TiO$_{2}$:Ga (rutile, 2 Ga_Ti + 1 V_O in 8 f.u.), most stable candidate in the search, -2% biaxially strained (110) layer with Cm symmetry, rutile prototype axes with b ≥ a by PBEsol (remark: the same calculation in PBEsol on the r2SCAN+rVV10 structure missed its lab check; for one orientation of the dopants) -> ε$_{∞}$ along a 5.88, relative permittivity at optical frequencies for E ∥ b 5.88, high-frequency dielectric constant along c 6.68
gaseous Zr(MeCp)2(OMe), name: methoxobis(methylcyclopentadienyl)zirconium by ωB97M-V//ωB97X-D3(BJ) -> energy of the optimised cation relative to the vertically ionised molecule -0.11 eV
gas-phase reaction Si(vinyl)(OMe)3 → SiH(OMe)3 + C2H2 by PBE0-D3(BJ) (remark: not checked against measurements) -> ΔH$_{rxn}$ at 298 K 207.3 kJ/mol, molar reaction entropy Δ_rS_m at 298 K and 1 bar 152 J/(mol K)
Sr-site-substituted SrTiO$_{3}$ in the perovskite structure (3 Ba per 4 f.u.), lowest arrangement found, (001) film clamped to the lattice of SrMoO3, space group Pm, pseudocubic axes a ≤ b, single domain at 0 K and fixed strain by PBEsol (remark: the same calculation in r2SCAN+rVV10 missed its lab check; for one orientation of the dopants; the cell is polar, so this may be a frozen ferroelectric's response; r2SCAN+rVV10 missed a lab check of how strain shifts anatase's soft mode; omits the quantum motion that keeps real SrTiO3 non-polar) -> out-of-plane induced polarization at 1 MV/cm (softer sense) 6.14 μC/cm², out-of-plane W$_{st}$ at 1 MV/cm (softer field polarity) 3.36 J/cm³
hydroxyl-terminated α-Al$_{2}$O$_{3}$(0001) (15.3 μ-OH/nm²), band of the O-H stretch of hydrogen-bonded OH bonded to two Al (one mode per cell) at the reacting site before the step O-H* + SiMe3(NMe2) → O-SiMe3* + HNMe2, 1.4 nm² supercell by PBEsol -> mean length of the bonds involved in the stretch 0.989 Å
bcc W(100) capped with a thin melt-quenched SiOCH layer, areal atomic density of layer 53 nm⁻², 2 samples averaged, 161 Å² periodic surface cell by r2SCAN (remark: a learned potential made the layer; the bare face reconstructs in this cell) -> avg. W-C bond length, deposit–substrate 2.25 Å, avg. W-H bond length, deposit–substrate 1.90 Å, avg. W-O bond length, deposit–substrate 2.08 Å, avg. W-Si bond length, deposit–substrate 2.71 Å
precursor complex for gas-phase conversion of MoOCl$_{4}$ and Si(NH$_{2}$)(OSiH$_{3}$)$_{3}$ into MoO(NH$_{2}$)Cl$_{3}$ and SiCl(OSiH$_{3}$)$_{3}$, singlet; second reactant: a molecular model of an amino group on oxide; surface modeled: silicon oxynitride by ωB97X-D3(BJ) -> Si–Cl separation for the bond created by the reaction 3.37 Å, MBO(Si–Cl) for the bond formed during the reaction 0.06
Sb-doped polar orthorhombic ZrO$_{2}$ (Pca2₁) with Sb on 18.8% of cation sites and charge-compensating vacancies on 4.69% of O sites, 0 GPa, Zr$_{26}$Sb$_{6}$O$_{61}$ quasirandom supercell, single configuration by r2SCAN+rVV10 -> crystallographic density 6.042 g cm⁻³, effective polar phonon frequency 289 1/cm
the gas-phase oxidative addition Pt(CH3)2(CO)2 + NH3 → PtH(CH3)2(NH2)(CO)2 by r2SCAN-D4//ωB97X-D3(BJ) (remark: the same calculation in ωB97M-V missed its lab check on activation energies) -> ΔH‡ (298 K, singlet path, vs. separated reactants) 249.2 kJ/mol
gas-phase dissociative ionization e⁻ + TeMeBr → TeBr + CH3⁺ + 2 e⁻ by ωB97M-V//ωB97X-D3(BJ) (remark: not checked against measurements) -> 0 K thermochemical threshold energy 11.91 eV
Si, vacancy-assisted diffusion of substitutional Te on Si sites, path: the lowest for long-range travel, charge 0 by r2SCAN (remark: a change of spin could lower the barrier; this method missed its lab check) -> migration volume ΔV$_{m}$ = ∂E$_{m}$/∂P -9.3 Å^3, strain derivative of the migration barrier for biaxial strain in the (001) plane (tensile positive), minimum over orientations 54 meV/%, dE_m/dε for in-plane biaxial strain, (001) plane (ε > 0 in tension, max. over orientations) 80 meV/%, lowest (signed) strain coefficient of the migration energy among orientations, under uniaxial tension along [110] -26 meV/%, max. dE_m/dε over orientations (uniaxial stress ∥ [110], tensile ε > 0) 93 meV/%
T-phase (P42/nmc) HfO$_{2}$ (001) film with 6 layers of metal ions and vacuum on both sides, orientation given for a 3.6 × 3.6 × 5.2 Å bulk cell, each surface carrying 1 adsorbed H$_{2}$O per 25 Å² by r2SCAN on r2SCAN+rVV10 geometries (remark: not checked against measurements; the film left that phase as it relaxed, and what it became depends on the search) -> slab energy in excess of the bulk crystal and free H$_{2}$O at 0 K, divided by the total area of both surfaces 0.108 J/m², formation energy relative to monoclinic P21/c bulk and gas-phase H$_{2}$O at 0 K 175.9 meV per cation
elementary step *SiHF$_{3}$ → *SiF$_{3}$ + *H on the Si/Ti-terminated (131) facet of TiSi$_{2}$ (C54 structure, a < b < c) by RPBE//rev-vdW-DF2 (remark: not checked against measurements) -> reaction energy with each species adsorbed separately -0.21 eV
Ir(MeCp)(chd) adsorbed on Ir(111), chd: 1,3-cyclohexadiene by detailed balance with unit sticking on r2SCAN+rVV10//rev-vdW-DF2 (remark: the same calculation in rev-vdW-DF2 missed its lab check on binding energies) -> log10 of the rate constant for desorption in s⁻¹ at 200 °C 1.8, log10 of the rate constant for desorption in s⁻¹ at 300 °C 4.6, log10 of the rate constant for desorption in s⁻¹ at 400 °C 6.6
clean TiN(100), reaction [C6H4N3]* + Ru(EtCp)2 → EtCp* + [C6H4N3]Ru(EtCp)* (Ru(EtCp)2 = bis(ethylcyclopentadienyl)ruthenium) at a full inhibitor layer of benzotriazole (bound by benzotriazole → C6H4N3* + ½ H2; 5.0 per nm²), 1.78 nm² supercell, gas pressure 10 Pa by transition-state theory on rev-vdW-DF2//r2SCAN+rVV10 (remark: not checked against measurements; a surface atom is drawn up, over an unknown barrier; from a constrained structure, not a true saddle; its electronic state is in doubt; the final products' energy is unknown; with estimated vibrations) -> log10 of the site-normalized net reaction rate in s⁻¹ at 150 °C, with competing channels neglected -148.5, log10 of the site-normalized net reaction rate in s⁻¹ at 250 °C, with competing channels neglected -120.3, log10 of the site-normalized net reaction rate in s⁻¹ at 350 °C, with competing channels neglected -101.1
clean Ru(0001) vs. amorphous SiO$_{2}$ with 4.1 OH/nm², initial uptake of bis(ethylcyclopentadienyl)ruthenium after the inhibitor (dimethylamino)trimethylsilane (100 Pa; a layer with a one-molecule gap in each cell wherever it stays), precursor partial pressure 10 Pa by transition-state theory on rev-vdW-DF2//r2SCAN+rVV10 (no better than guessing on published processes) (remark: this method missed its lab check on sticking probabilities; first steps on ideal surfaces, not a film's selectivity; one patch of a glass that a learned potential made; the slab has a lower form; this approach missed its lab check on selectivity; uptake on Ru(0001) may be too high; uptake on SiO2 may be too high) -> log10 of the relative uptake rate on Ru(0001) versus SiO$_{2}$ at 150 °C 30.4, log10 of the relative uptake rate on Ru(0001) versus SiO$_{2}$ at 250 °C 26.0
interstitial oxygen near the interface between amorphous Al$_{2}$O$_{3}$ and the underlying amorphous InGa$_{3}$Zn$_{2}$O$_{8}$, 2.9 Å from interface 2 in a-Al$_{2}$O$_{3}$, bonded to 2 O for q = +2 and to 3 Al for q = -2 by TASK (remark: one site in one model; shallow levels aren't counted) -> energetically favored charge state with the Fermi level at the top of the valence band of amorphous InGa$_{3}$Zn$_{2}$O$_{8}$ 1 e, defect charge state with the Fermi level at the conduction band edge of amorphous InGa$_{3}$Zn$_{2}$O$_{8}$ -2 e
ZnInGaO4 (space group R3m), Sb on Ga's site, ordered model, charge +2, no free-carrier scattering, averaged over directions by r2SCAN + T-matrix and Boltzmann transport (remark: this method missed its lab check on dopants that give free carriers; the defect's scattering is probably a little low; the real, disordered material conducts heat much less well) -> concentration of defects at which the phonon thermal conductivity at room temperature falls by 10% 8e+19 cm⁻³
the gas-phase reaction TiEt(OMe)3 → TiEt(OMe)2 + OMe by PBE0-D3(BJ) (remark: not checked against measurements) -> reaction enthalpy for bond cleavage at 298 K 408.9 kJ/mol, molar reaction entropy Δ_rS_m at 298 K and 1 bar 177 J/(mol K)
β-Ga$_{2}$O$_{3}$ (space group C2/m), complex formed by substitutional N on the O site and substitutional N on the O site ($\mathrm{N_{O}}$–$\mathrm{N_{O}}$), most favourable atomic arrangement for each defect charge by HSE06 (remark: the pair may not be bound; not checked against measurements) -> change in charged-state formation energy at E$_{F}$ = VBM, q = -2, hydrostatic ΔV/V = -1.5% 138 meV, change in charged-state formation energy at E$_{F}$ = VBM, q = -2, hydrostatic ΔV/V = +1.5% -137 meV, change in defect formation energy at -2% biaxial strain in the (001) plane for charge state -2, with the Fermi level at the VBM 284 meV, change in defect formation energy at +2% biaxial strain in the (001) plane for charge state -2, with the Fermi level at the VBM -472 meV, ΔE$_{f}$ (q = -2, E$_{F}$ = E$_{VBM}$) at -1% strain under uniaxial stress along [100] 54 meV, ΔE$_{f}$ (q = -2, E$_{F}$ = E$_{VBM}$) at +1% strain under uniaxial stress along [100] -59 meV
CH$_{2}$CHCHCHCHCHCC* → CHCHCHCHCHCHCC* + H* on Cu(111) by harmonic transition-state theory on RPBE//rev-vdW-DF2 -> log10 k$_{fwd}$ (s⁻¹) at 200 °C -4.9, log10 k$_{fwd}$ (s⁻¹) at 300 °C -1.8, log10 k$_{fwd}$ (s⁻¹) at 400 °C 0.3, log10 of the backward rate constant in site⁻¹ s⁻¹ at 300 °C and unit coverages 7.2
a-InGaZnO (In:Ga:Zn = 1:1:2), In atom (neighbours O at 2.05, 2.14, 2.19, 2.22, 2.25 and 2.36 Å; nearest metal Zn at 3.01 Å; 2.95 Å from the defect) at interstitial H (charge +1; as a hydroxyl; nearest metals Zn at 2.4 Å, Zn at 2.6 Å, Zn at 2.9 Å, In at 2.9 Å and In at 3.4 Å) by r2SCAN ΔSCF (remark: not checked against measurements; a learned potential made the glass; without the cell's charged background, about 0.2 eV higher per unit of positive charge) -> core-electron binding energy shift ΔCEBE of In 3d from the In mean in the defect-free film 0.23 eV
antipolar orthorhombic ZrO$_{2}$ (Pbca) with 12.5 cat.% Y, 6.25 cat.% Ce and charge-compensating oxygen vacancies (3.12% of O sites), 0 GPa, Zr$_{26}$Y$_{4}$Ce$_{2}$O$_{62}$ quasirandom supercell, single configuration by r2SCAN+rVV10 (remark: the antipolar phase is strongly distorted) -> effective coordination number (ECN) of O 3.4, mean bond length around O 2.167 Å
zinc-blende SiGe (space group F-43m), vacancy of Si, an ordered alloy, charge +1, spin 1/2, about C3v symmetry by r2SCAN on HSE06 geometries (remark: sensitive to the k-mesh) -> sum of Ge atomic spin populations 0.71 electrons, sum of Si atomic spin populations 0.29 electrons